H-transfer step from adsorbed C2H6 to the Mo(110) surface, C2H6* → C2H5* + H* by rev-vdW-DF2 (remark: this method missed its lab check) => reaction barrier measured from the adsorbed reactant 0.65 eV, transition-state energy referenced to the vapor-phase reactant 0.40 eV
tetragonal LuCu4Al8 [I4/mmm], r2SCAN structure by LAK => (ρ₀λ)_a, constant mean free path 17.9 ×10⁻¹⁶ Ω m², resistivity–mean free path product for transport along c, constant-λ approximation 16.1 ×10⁻¹⁶ Ω m², product of bulk resistivity and electron mean free path ρ0λ (constant λ, conductivity averaged over directions) 17.3 ×10⁻¹⁶ Ω m²
Ga2O3 in the amorphous phase, H atom (of a hydroxyl; nearest O at 0.974 and 2.20 Å; its O has Ga at 2.01 Å (which has 5 O), Ga at 2.07 Å (5 O)) at interstitial H (charge +1; as a hydroxyl; nearest metals Ga at 2.5 Å, Ga at 2.6 Å, Ga at 2.6 Å, Ga at 3.2 Å and Ga at 3.3 Å) by HSE06 on r2SCAN geometries (remark: such values missed their lab check, which had only other elements; a learned potential made the glass) => ²H C_Q 0.276 MHz, asymmetry parameter of the nuclear quadrupole interaction 0.03
gas-phase oxidative addition Ru(C2H5)Cp(CO) + HCl → RuH(C2H5)CpCl(CO) by ωB97M-V//ωB97X-D3(BJ) (remark: this method missed its lab check on activation energies) => enthalpy of the singlet transition state relative to the separated reactants at 298 K 27.8 kJ/mol